Simulation summary

[r2SCAN meta-GGA] Zr₆InBi₂ (space group P6̄2m): ε2 at 0.5 eV excluding the intraband (Drude) term = 39, ε2 at 0.75 eV excluding the intraband (Drude) term = 34, ε2 at 1 eV excluding the intraband (Drude) term = 33, ε2 at 1.25 eV excluding the intraband (Drude) term = 33, ε2 at 1.5 eV excluding the intraband (Drude) term = 32, ε2 at 2 eV excluding the intraband (Drude) term = 17
[r2SCAN meta-GGA] Ir₂FeAl (space group Fm3̄m): ε2 at 3 eV excluding the intraband (Drude) term = 20, ε2 at 5 eV excluding the intraband (Drude) term = 8.4
[r2SCAN meta-GGA] TiV₅Pd₂ (space group P4̄m2): ε2 at 0.5 eV excluding the intraband (Drude) term = 107, ε2 at 0.75 eV excluding the intraband (Drude) term = 70, ε2 at 1 eV excluding the intraband (Drude) term = 60, ε2 at 1.25 eV excluding the intraband (Drude) term = 58, ε2 at 1.5 eV excluding the intraband (Drude) term = 49, ε2 at 2 eV excluding the intraband (Drude) term = 31
[r2SCAN meta-GGA] Zr₄AgAu₃ (space group P4mm): ε2 at 0.5 eV excluding the intraband (Drude) term = 9.0, ε2 at 0.75 eV excluding the intraband (Drude) term = 10, ε2 at 1 eV excluding the intraband (Drude) term = 25, ε2 at 1.25 eV excluding the intraband (Drude) term = 29, ε2 at 1.5 eV excluding the intraband (Drude) term = 25, ε2 at 2 eV excluding the intraband (Drude) term = 24
[r2SCAN+rVV10] La4Sb2AsP (space group P2/m): ε2 at 3 eV excluding the intraband (Drude) term = 10, ε2 at 5 eV excluding the intraband (Drude) term = 7.9
[r2SCAN meta-GGA] CuAu-I-type platinum manganese: ε2 at 3 eV excluding the intraband (Drude) term = 19, ε2 at 5 eV excluding the intraband (Drude) term = 6.3
[r2SCAN meta-GGA] TiTa₃ (space group P4/mmm): ε2 at 3 eV excluding the intraband (Drude) term = 15, ε2 at 5 eV excluding the intraband (Drude) term = 17
[r2SCAN+rVV10] Sn₂SbTe (space group R3̄m): ε2 at 3 eV excluding the intraband (Drude) term = 9.9, ε2 at 5 eV excluding the intraband (Drude) term = 2.1
[r2SCAN+rVV10] Ba₂RhAg (space group R3m): ε2 at 3 eV excluding the intraband (Drude) term = 6.7, ε2 at 5 eV excluding the intraband (Drude) term = 2.6
[r2SCAN meta-GGA] Sr2Ir2ZnGa (space group Ibam): ε2 at 0.5 eV excluding the intraband (Drude) term = 53, ε2 at 0.75 eV excluding the intraband (Drude) term = 43, ε2 at 1 eV excluding the intraband (Drude) term = 23, ε2 at 1.25 eV excluding the intraband (Drude) term = 17, ε2 at 1.5 eV excluding the intraband (Drude) term = 22, ε2 at 2 eV excluding the intraband (Drude) term = 18
[r2SCAN meta-GGA] Sc₆Cu₂Zn (space group Immm): ε2 at 0.5 eV excluding the intraband (Drude) term = 80, ε2 at 0.75 eV excluding the intraband (Drude) term = 56, ε2 at 1 eV excluding the intraband (Drude) term = 39, ε2 at 1.25 eV excluding the intraband (Drude) term = 33, ε2 at 1.5 eV excluding the intraband (Drude) term = 24, ε2 at 2 eV excluding the intraband (Drude) term = 14
[r2SCAN meta-GGA] Ca₃Pd₄Si₄ (space group I4̄3m): ε2 at 0.5 eV excluding the intraband (Drude) term = 49, ε2 at 0.75 eV excluding the intraband (Drude) term = 30, ε2 at 1 eV excluding the intraband (Drude) term = 18, ε2 at 1.25 eV excluding the intraband (Drude) term = 15, ε2 at 1.5 eV excluding the intraband (Drude) term = 17, ε2 at 2 eV excluding the intraband (Drude) term = 16
[r2SCAN meta-GGA] SrPt₄Zn₈ (space group I4/mmm): ε2 at 3 eV excluding the intraband (Drude) term = 7.5, ε2 at 5 eV excluding the intraband (Drude) term = 5.8
[r2SCAN meta-GGA] Y₂IrGe₂ (space group C2/m): ε2 at 3 eV excluding the intraband (Drude) term = 14, ε2 at 5 eV excluding the intraband (Drude) term = 8.9
[r2SCAN meta-GGA] Zr₄GaC₂Sb (space group P6̄m2): ε2 at 0.5 eV excluding the intraband (Drude) term = 67, ε2 at 0.75 eV excluding the intraband (Drude) term = 47, ε2 at 1 eV excluding the intraband (Drude) term = 37, ε2 at 1.25 eV excluding the intraband (Drude) term = 26, ε2 at 1.5 eV excluding the intraband (Drude) term = 21, ε2 at 2 eV excluding the intraband (Drude) term = 15
[r2SCAN meta-GGA] Hf₂Mn₂Al (space group P4/mbm): ε2 at 3 eV excluding the intraband (Drude) term = 16, ε2 at 5 eV excluding the intraband (Drude) term = 8.2
[r2SCAN meta-GGA] Hf2TiRh3 (space group P-3m1): ε2 at 3 eV excluding the intraband (Drude) term = 12, ε2 at 5 eV excluding the intraband (Drude) term = 13
[r2SCAN meta-GGA] Y₂Pd₅Zn₅ (space group Pmmm): ε2 at 0.5 eV excluding the intraband (Drude) term = 72, ε2 at 0.75 eV excluding the intraband (Drude) term = 40, ε2 at 1 eV excluding the intraband (Drude) term = 33, ε2 at 1.25 eV excluding the intraband (Drude) term = 20, ε2 at 1.5 eV excluding the intraband (Drude) term = 14, ε2 at 2 eV excluding the intraband (Drude) term = 9.7
[r2SCAN+rVV10] La₅InTe₄ (space group I4/m): ε2 at 3 eV excluding the intraband (Drude) term = 4.1, ε2 at 5 eV excluding the intraband (Drude) term = 7.5
[r2SCAN meta-GGA] Sc₄NiPd (space group F4̄3m): ε2 at 3 eV excluding the intraband (Drude) term = 10, ε2 at 5 eV excluding the intraband (Drude) term = 5.5
[r2SCAN+rVV10] Cu3WTe4 (space group P-43m): ε2 at 3 eV excluding the intraband (Drude) term = 9.0, ε2 at 5 eV excluding the intraband (Drude) term = 9.9
[r2SCAN meta-GGA] La3Pt8Bi (space group R3m): ε2 at 0.5 eV excluding the intraband (Drude) term = 79, ε2 at 0.75 eV excluding the intraband (Drude) term = 58, ε2 at 1 eV excluding the intraband (Drude) term = 29, ε2 at 1.25 eV excluding the intraband (Drude) term = 23, ε2 at 1.5 eV excluding the intraband (Drude) term = 24, ε2 at 2 eV excluding the intraband (Drude) term = 24
[r2SCAN meta-GGA] La₂Pt₄Zn₃Sn (space group P4̄m2): ε2 at 3 eV excluding the intraband (Drude) term = 11, ε2 at 5 eV excluding the intraband (Drude) term = 6.8
[r2SCAN meta-GGA] CaThB8 (space group Cmmm): ε2 at 3 eV excluding the intraband (Drude) term = 6.3, ε2 at 5 eV excluding the intraband (Drude) term = 8.7